Computed values

With r²SCAN, we obtain for V2CrFe in Fm-3m (at the lattice parameters of V2MoFe) (remark: doubtful) a magnetic moment of 0.14 Bohr magnetons per atom.
With BEEF-vdW, we obtain for ZrMnGe in I4/mmm a magnetic moment of 0.65 Bohr magnetons per atom.
With LDA, we obtain for PbTi2HfO6 in Fm-3m (at p = 8 GPa) (remark: doubtful) a magnetic moment of 0.00 Bohr magnetons per atom.
Calculations on LaMnSb2 in P4/nmm with LDA yield a magnetic moment of 0.00 Bohr magnetons per atom.